Calculations on Pd<sub>4</sub>CoNiIn<sub>6</sub> [I4/mmm] with GGA-PBEsol yield a formation energy of -0.3 eV/atom.
With RPA@r²SCAN, we obtain for CaPtO3 [P63mc] a formation energy of -1.5 eV/atom.
With GGA-PBEsol, we obtain for Pb<sub>2</sub>CdSn<sub>2</sub>S<sub>5</sub> [R-3m] (+1% (0001) biaxial strain) a total energy per atom referenced to zero strain of 1.066 meV/atom and a mean in-plane stress σ<sub>∥</sub> (positive = tensile) of 0.881 GPa.
With r²SCAN, we obtain for CoAg<sub>2</sub>CuSn<sub>2</sub> [Immm] (remark: not the ground state; doubtful: it includes the strain energy of another functional's geometry) a formation energy of 0.2 eV/atom.
With SevenNet-l3i5 (machine-learned potential), we obtain for CsMg2Cu2As3 [Pmmm] a min. optical phonon freq. at Γ (imag. as negative) of 38.12 cm⁻¹.
Calculations on Cs<sub>2</sub>TlGaCl<sub>6</sub> [P4/mmm] with PET-OMAD-S (machine-learned potential) yield a bulk modulus of 26 GPa.
Calculations on Nd<sub>2</sub>InGa [P4/mmm] (keeping the La<sub>2</sub>InGa lattice) with GGA-PBEsol yield a degree of spin polarisation around E<sub>F</sub> of 73.24 % and a largest single-site spin moment (m<sub>max</sub>) of 3.436 μ_B.
Calculations on V2WO8 [Cmm2] (+1% biaxial strain in the (001) plane, other dimensions held) with GGA-PBEsol yield a m<sub>h</sub>* (harmonic average over directions) of 1.921 mₑ, a total energy per atom referenced to zero strain of 3.308 meV/atom and a mean in-plane stress σ<sub>∥</sub> (positive = tensile) of 4.573 GPa.
Calculations on SnBi<sub>3</sub>O<sub>7</sub> [C222<sub>1</sub>] with r²SCAN yield a unit cell dimension a of 7.820 angstrom, a unit cell dimension b of 10.75 angstrom, a c of 7.673 angstrom, a D<sub>calc</sub> of 8.834 g cm⁻³ and a mean nearest-neighbour distance of 2.164 angstrom.
Calculations on MgHg5SeTe5 [P3m1] (-2.25% uniaxial strain along [1-100], other dimensions held) with LAK yield a total energy per atom referenced to zero strain of 3.247 meV/atom and an applied uniaxial stress (σ > 0 for tension) of -1.332 GPa.
With PBEsol+DMFT, we obtain for Fe<sub>2</sub>Mn [C2/m] a largest long-lived d-shell local moment in the paramagnetic state of 0.771 μ_B, a largest instantaneous d-electron local moment of 2.202 μ_B and a mass enhancement m*/m of 1.980.
With PET-MAD-S 1.6 (machine-learned potential), we obtain for Cs<sub>3</sub>AsF<sub>6</sub> [Fm-3m] a formation energy of -2.7 eV/atom.
With GGA-PBEsol, we obtain for Al<sub>5</sub>B<sub>2</sub>P<sub>2</sub>As<sub>5</sub> [R3m] (+2% (0001) biaxial strain) (remark: doubtful: the gap is so narrow that the bands may be inverted) a m<sub>h</sub>* (harmonic average over directions) of 0.247 mₑ.
Calculations on D022 VPt3 [I4/mmm] with WC yield a DOS within ~0.2 eV of E<sub>F</sub> of 0.929 states/eV per atom, a ⟨v<sub>F</sub>⟩ of 3.102 10⁵ m/s, a degree of spin polarisation around E<sub>F</sub> of 27.07 % and a largest single-site spin moment (m<sub>max</sub>) of 0.504 μ_B. Experiment gives VPt3 (phase not stated) an ordered moment of 1 μB (for V, 1.7 K, atomically ordered).
With GGA-PBEsol, we obtain for Hf<sub>2</sub>Sn [I4/mcm] a formation energy of -0.3 eV/atom.
Calculations on AgCu<sub>2</sub>PTe<sub>4</sub> [Ama2] with r²SCAN yield a computed band-gap energy of 0.0 eV.
Calculations on Rb<sub>2</sub>Ag<sub>2</sub>HfS<sub>4</sub> [C222] with GGA-PBEsol yield a computed band-gap energy of 1.9 eV.
With MACE-MPA-0 (machine-learned potential), we obtain for TiNbMo<sub>5</sub> [Fmm2] a min. optical phonon freq. at Γ (imag. as negative) of 54.46 cm⁻¹.
Calculations on Sr<sub>2</sub>MgO<sub>2</sub>I<sub>2</sub> [C2/m] with r²SCAN yield a bulk modulus of 33 GPa.
With optB86b-vdW, we obtain for TiCoNi<sub>2</sub>Ge<sub>2</sub> [P4mm] (keeping the TiPdNi<sub>2</sub>Ge<sub>2</sub> lattice) a DOS within ~0.2 eV of E<sub>F</sub> of 1.215 states/eV per atom, a degree of spin polarisation around E<sub>F</sub> of -31.41 % and a largest single-site spin moment (m<sub>max</sub>) of 1.185 μ_B.
Calculations on TaTi<sub>2</sub>SiC<sub>4</sub> [P3m1] (-4.5% (10-10) biaxial strain, out-of-plane dimension fixed) with r²SCAN+rVV10 yield a DOS within ~0.2 eV of E<sub>F</sub> of 0.243 states/eV per atom, a total energy per atom referenced to zero strain of 77.29 meV/atom and a mean in-plane stress σ<sub>∥</sub> (positive = tensile) of -23.71 GPa.
With SevenNet-l3i5 (machine-learned potential), we obtain for IrRhCoCu [P3m1] (remark: without LO-TO splitting) a highest phonon wavenumber at q = 0 (without LO–TO splitting) of 344 cm⁻¹.
Calculations on Pt6Ag2Zn [Fmmm] with r²SCAN yield a DOS within ~0.2 eV of E<sub>F</sub> of 0.845 states/eV per atom.
With PBEsol+DMFT, we obtain for Cu<sub>2</sub>CrSiSe<sub>4</sub> [Pmn2<sub>1</sub>] a computed band-gap energy of 0.0 eV.